Calculated properties

[DFT-PBEsol] barium vanadium sulfide (P6_3/mmc, no. 194), applied [0001]–[1-100] shear of +4.5%: mean distance to the closest neighbouring atom = 2.536 Å, shortest S–neighbor distance in the first coordination shell = 2.353 Å, maximum first-shell S–neighbour separation r_max = 2.359 Å
[DFT-PBEsol] Co3Ge2SiZr3 (P-6, no. 174), with the lattice vectors of Ti3Co3Ge2Si: mean distance to the closest neighbouring atom = 2.416 Å, Zr-site bond length averaged over the 7 nearest neighbours = 2.631 Å
[PBE+D3(BJ)] Hf3ZrS7Se (Cm), +2.4% uniaxial strain along [010], other dimensions held: mean distance to the closest neighbouring atom = 2.548 Å, shortest Zr–neighbor distance in the first coordination shell = 2.545 Å, maximum first-shell Zr–neighbour separation r_max = 2.696 Å
[DFT-PBEsol] Pt2YZr (Amm2, no. 38), with the lattice vectors of YTaPt2: mean distance to the closest neighbouring atom = 2.762 Å, Zr-site bond length averaged over the 7 nearest neighbours = 2.819 Å
[DFT (LDA)] GeO2 (P213) (remark: doubtful): mean distance to the closest neighbouring atom = 1.740 Å, lattice constant a = 7.141 Å, Ge-site bond length averaged over the 4 nearest neighbours = 1.748 Å
[DFT-r2SCAN] strontia, sheet: mean distance to the closest neighbouring atom = 2.471 Å, out-of-plane distance between the outermost atoms = 2.574 Å, lattice constant a = 3.567 Å, Sr-site bond length averaged over the 4 nearest neighbours = 2.511 Å
[DFT-PBE] IMnPZn (Cm, no. 8), ε_biax = +2.25% in the (010) plane, all other strains zero: mean distance to the closest neighbouring atom = 2.446 Å, shortest P–neighbor distance in the first coordination shell = 2.264 Å, maximum first-shell P–neighbour separation r_max = 2.438 Å
[DFT-PBE] SnSi3C2Ge2 (Pm), +4.5% shear strain between [001] and [010]: mean distance to the closest neighbouring atom = 2.088 Å, shortest Sn–neighbor distance in the first coordination shell = 2.322 Å, maximum first-shell Sn–neighbour separation r_max = 2.322 Å
[DFT-PBE] SnTe4Zr, sheet, -0.8% equibiaxial in-plane strain: mean distance to the closest neighbouring atom = 2.921 Å, out-of-plane distance between the outermost atoms = 3.607 Å, shortest Te–neighbor distance in the first coordination shell = 2.911 Å, maximum first-shell Te–neighbour separation r_max = 3.052 Å
[DFT-PBE] CoLiNaO4Ti (Cm, no. 8), applied [001]–[010] shear of +4.5%: mean distance to the closest neighbouring atom = 2.004 Å, shortest Na–neighbor distance in the first coordination shell = 2.286 Å, maximum first-shell Na–neighbour separation r_max = 2.408 Å
[DFT-PBE] rocksalt rubidium chloride (Fm-3m, no. 225), with the lattice vectors of KCl: mean distance to the closest neighbouring atom = 3.191 Å, Rb-site bond length averaged over the 6 nearest neighbours = 3.191 Å
[DFT-PBE] Ge4NbTi (F222, no. 22), ε_biax = -4.5% in the (001) plane, all other strains zero: mean distance to the closest neighbouring atom = 2.614 Å, shortest Nb–neighbor distance in the first coordination shell = 2.634 Å, maximum first-shell Nb–neighbour separation r_max = 2.784 Å
[DFT (LDA)] Ba2O6TiZr (P4/mmm, no. 123), uniaxial strain ∥ [001]: +4.5%, transverse dimensions constant: mean distance to the closest neighbouring atom = 2.150 Å, shortest Ti–neighbor distance in the first coordination shell = 1.828 Å, maximum first-shell Ti–neighbour separation r_max = 2.175 Å
[DFT-PBEsol] anatase-type ZrO2 (I41/amd) (remark: doubtful): mean distance to the closest neighbouring atom = 2.060 Å, lattice constant a = 3.990 Å, cell length c = 10.62 Å, Zr-site bond length averaged over the 6 nearest neighbours = 2.087 Å
[DFT-PBE] AlGa5N6 (Cm, no. 8), uniaxial strain ∥ [010]: -3.6%, transverse dimensions constant: mean distance to the closest neighbouring atom = 1.921 Å, shortest N–neighbor distance in the first coordination shell = 1.888 Å, maximum first-shell N–neighbour separation r_max = 1.972 Å
[DFT-PBEsol] AlAsScV (Pm, no. 6), applied [100]–[010] shear of +2.25%: mean distance to the closest neighbouring atom = 2.550 Å, shortest V–neighbor distance in the first coordination shell = 2.609 Å, maximum first-shell V–neighbour separation r_max = 2.907 Å
[DFT-PBE] NiMgZn2 (P4/mmm), on the lattice of NiHgZn2: mean distance to the closest neighbouring atom = 2.638 Å, Mg-site bond length averaged over the 12 nearest neighbours = 3.000 Å
[PBE+D3(BJ)] Mo2Re2S5Se3 (Pm, no. 6), applied [010]–[001] shear of +1.5% (remark: doubtful: the cells may differ in a second way, such as a distortion that only some of them made, so their differences needn't come from the stated change): mean distance to the closest neighbouring atom = 2.429 Å, shortest Re–neighbor distance in the first coordination shell = 2.390 Å, maximum first-shell Re–neighbour separation r_max = 2.544 Å
[DFT-PBE] Pt5Ni3Ge2Si6 (Pm), +2.25% uniaxial strain along [100], other dimensions held: mean distance to the closest neighbouring atom = 2.394 Å, shortest Ge–neighbor distance in the first coordination shell = 2.464 Å, maximum first-shell Ge–neighbour separation r_max = 2.892 Å
[DFT-PBEsol] ferruccite (sodium fluoborate) (Cmcm, no. 63), applied [010]–[001] shear of +1.2%: mean distance to the closest neighbouring atom = 1.558 Å, shortest B–neighbor distance in the first coordination shell = 1.404 Å, maximum first-shell B–neighbour separation r_max = 1.408 Å
[DFT-PBEsol] Co5Fe (P2/m, no. 10), applied [010]–[001] shear of +2.4%: mean distance to the closest neighbouring atom = 2.428 Å, shortest Fe–neighbor distance in the first coordination shell = 2.454 Å, maximum first-shell Fe–neighbour separation r_max = 2.506 Å
[DFT (LDA)] HfN3Ta2 (P-6, no. 174), with the lattice vectors of Ta2NbN3: mean distance to the closest neighbouring atom = 2.057 Å, Hf-site bond length averaged over the 6 nearest neighbours = 2.170 Å
[DFT-PBE] spinel cobalt(II) orthosilicate, ε_biax = +1% in the (001) plane, all other strains zero: mean distance to the closest neighbouring atom = 1.794 Å, shortest Si–neighbor distance in the first coordination shell = 1.670 Å, maximum first-shell Si–neighbour separation r_max = 1.670 Å
[DFT-PBEsol] Cu2LiNaSe2 (P4mm, no. 99), uniaxial strain ∥ [001]: +3%, transverse dimensions constant: mean distance to the closest neighbouring atom = 2.611 Å, shortest Li–neighbor distance in the first coordination shell = 2.768 Å, maximum first-shell Li–neighbour separation r_max = 3.490 Å
[PBE+D3(BJ)] PtSe4Sn (P2/m, no. 10), with the lattice vectors of SnPtS4: mean distance to the closest neighbouring atom = 2.519 Å, Se-site bond length averaged over the 3 nearest neighbours = 2.572 Å
[PBE+D3(BJ)] In6SSe2Te3 (Cm, no. 8), applied [010]–[001] shear of +1.12%: mean distance to the closest neighbouring atom = 2.716 Å, shortest In–neighbor distance in the first coordination shell = 2.587 Å, maximum first-shell In–neighbour separation r_max = 2.822 Å
[DFT-PBEsol] thallium gallium sulfide, sheet, with the lattice vectors of TlGaSe2: mean distance to the closest neighbouring atom = 2.509 Å, out-of-plane distance between the outermost atoms = 4.807 Å, S-site bond length averaged over the 3 nearest neighbours = 2.509 Å
[DFT (LDA)] InGa4AlN6 (Cm), +2% uniaxial strain along [100], other dimensions held: mean distance to the closest neighbouring atom = 1.940 Å, shortest In–neighbor distance in the first coordination shell = 2.094 Å, maximum first-shell In–neighbour separation r_max = 2.122 Å
[r²SCAN+D3(BJ)] B4N3P (R-3m), +4.5% shear strain between [1-100] and [11-20]: mean distance to the closest neighbouring atom = 1.499 Å, shortest B–neighbor distance in the first coordination shell = 1.438 Å, maximum first-shell B–neighbour separation r_max = 1.509 Å
[DFT-PBEsol] Cd3Mg3S5Te (P3m1, no. 156), applied [0001]–[1-100] shear of +6.75%: mean distance to the closest neighbouring atom = 2.498 Å, shortest Cd–neighbor distance in the first coordination shell = 2.511 Å, maximum first-shell Cd–neighbour separation r_max = 2.815 Å
[PBE+D3(BJ)] β-diindium triselenide, with the lattice vectors of Sb2Se3: mean distance to the closest neighbouring atom = 2.739 Å, In-site bond length averaged over the 6 nearest neighbours = 2.829 Å
[rev-vdW-DF2] Au2BeC2Si (P-6m2, no. 187), with the lattice vectors of BeAg2SiC2: mean distance to the closest neighbouring atom = 2.083 Å, Au-site bond length averaged over the 6 nearest neighbours = 2.676 Å